Calculated properties

According to PET-MAD-S 1.6+D3(BJ) (machine-learned potential), arsenic on the sulfur site (site 3 of 3) in Hg6S5Te [C2] (substituted fraction x = 1/15) has a substitution energy E_sub of 1.33 eV.
At the SevenNet-l3i5 (machine-learned potential) level, Sc8Al3InSe4 [R-3m] (remark: doubtful: the cell and its end members may not have kept one structure) shows a mixing energy relative to Sc2InSe and Sc2AlSe in the R-3m structure of -1.472 meV atom⁻¹.
At the HSE06 level, the (010) surface of In2Al2AsSb3 [P1] (11.0 Å film) shows a CBM depth below vacuum of 3.99 eV.
At the r2SCAN level, the (110) face of PtZnIn [F-43m] (slab thickness = 4.3 Å) shows a specific surface energy of 0.96 J m⁻².
At the r2SCAN level, CeGaO3 [R-3c] shows an energy at which optical absorption first reaches 10 per micrometre of 4.844 eV, a R(589 nm) of 13.34 %, a refractive index at 589 nm of 2.151, an imaginary part of the refractive index at 589 nm of 0.013, a refractive index at 193 nm of 2.406 and an imaginary part of the refractive index at 193 nm of 0.582.
According to revTPSS, Co substituting for Si (site 3 of 4) in GeSi7 [P-4m2] (1 in 28) has a cell spin magnetic moment of 0.999 μB and a maximum spin magnetic moment on a single atom of 0.673 μB.
At the PBEsol level, the (0001) face of CoPt2Al4 [R-3m] (slab thickness = 13.5 Å) shows a near-Fermi-level density of states (DOS, window half-width ≈ 0.2 eV) of 0.160 states/eV per atom.
At the vdW-DF level, the (100) face of SrZn2Al5 [Immm] (slab thickness = 10.4 Å) (remark: doubtful: it includes the strain energy of another functional's geometry) shows a specific surface energy of 0.69 J m⁻².